Simulation summary

DFT (r2SCAN) run on monoclinic (P21/c) ZrO2 with La on 12.5% of the cation sites and F on 6.25% of the anion sites, stress-free, one quasi-random Zr28La4O60F4 cell (remark: not checked against measurements) finished: one third of the trace of the optical dielectric tensor = 4.64
hybrid DFT (HSE06) run on Al/Ta co-doped tetragonal ZrO2 (P42/nmc) with 6.25% Al and 6.25% Ta on the cation sites, no applied stress, one SQS realization with cell contents Zr28Al2Ta2O64 (remark: not checked against measurements; the tetragonal cell is distorted, and is tetragonal only on average; the cell is held, and may deform if free) finished: one third of the trace of the optical dielectric tensor = 4.58
r2SCAN+rVV10 run on tetragonal P42/nmc phase of HfO2 with 12.5% Si on cation sites, the dopants filling neighbouring cation planes one after another, planes normal to the polar phase's b axis, variable-cell relaxation to zero stress, Hf28Si4O64 supercell (remark: not checked against measurements) finished: one third of the trace of the optical dielectric tensor = 4.62
DFT (r2SCAN) run on HfO2 with the monoclinic P21/c structure and 3.12% cationic substitution by Si, no applied stress, one SQS realization with cell contents Hf31SiO64 (remark: not checked against measurements) finished: one third of the trace of the optical dielectric tensor = 4.51
DFT (LDA) run on P21/c monoclinic phase of ZrO2 with In dopants on 12.5% of cation sites and Ta co-dopants on 12.5%, no applied stress, one SQS realization with cell contents Zr24In4Ta4O64 (remark: not checked against measurements) finished: one third of the trace of the optical dielectric tensor = 5.36
DFT (r2SCAN) run on monoclinic (P21/c) Hf0.5Zr0.5O2 with Gd on 6.25% of the cation sites and compensating vacancies on 1.56% of the O sites, stress-free, one quasi-random Hf15Zr15Gd2O63 cell (remark: not checked against measurements) finished: one third of the trace of the optical dielectric tensor = 4.62
hybrid DFT (HSE06) run on monoclinic (P21/c) Hf0.5Zr0.5O2 with Al on 9.38% of the cation sites and P on 9.38% of the cation sites, stress-free, one quasi-random Hf13Zr13Al3P3O64 cell (remark: not checked against measurements) finished: one third of the trace of the optical dielectric tensor = 4.10
DFT (PBEsol) run on tetragonal (P42/nmc) Hf0.5Zr0.5O2, clamped to the polar phase's (111) plane at -2% biaxial strain, in its own lowest orientation, one quasi-random Hf16Zr16O64 cell (remark: not checked against measurements; the tetragonal cell is distorted, and is tetragonal only on average) finished: one third of the trace of the optical dielectric tensor = 5.19